{"compound": "2H-WSe2", "system": "+6.75% shear strain between [1-100] and [11-20]", "method": "SevenNet-l3i5+D3(BJ) (machine-learned potential)", "minimum optical phonon frequency ω_min at the Γ point (imaginary modes negative) [1/cm]": 15.24}
{"compound": "LuPd4In", "space_group": "F-43m", "system": "on the lattice of LuCu4In", "method": "DFT (PBEsol)", "remark": "without LO-TO splitting", "top zone-centre optical mode [1/cm]": 419}
{"compound": "PtBr2ClI", "space_group": "C2/m", "method": "HSE06+D3(BJ)", "computed E_g [eV]": 1.1}
{"compound": "La3Y3Zn3AlSn2", "space_group": "Imm2", "system": "on the lattice of La3Y3Zn3AlGa2", "method": "DFT (r2SCAN)", "remark": "without LO-TO splitting", "top zone-centre optical mode [1/cm]": 249}
{"compound": "Sc3CoIn2", "space_group": "P4/mmm", "system": "-1.2% biaxial strain in the (110) plane", "method": "DFT (PBEsol)", "a-axis lattice constant [angstrom]": 3.195, "unit-cell parameter c [angstrom]": 11.17, "ρ [g/cc]": 6.169, "average nearest-neighbor distance [angstrom]": 2.850, "minimum distance from Co to its nearest neighbors [angstrom]": 2.676, "largest Co–ligand distance in the first coordination shell [angstrom]": 2.715}
{"compound": "WRhNi4", "space_group": "F-43m", "method": "mBEEF", "atomic volume [Å3/atom]": 11}
{"compound": "LiZrPdIn", "space_group": "F-43m", "method": "DFT (PBEsol)", "atomic volume [Å3/atom]": 17}
{"compound": "ordered Cs0.5K0.5HS", "space_group": "Pm", "system": "-1% biaxial strain in the (100) plane", "method": "vdW-DF3-opt2", "computed lowest direct band-gap energy E_dir [eV]": 2.829}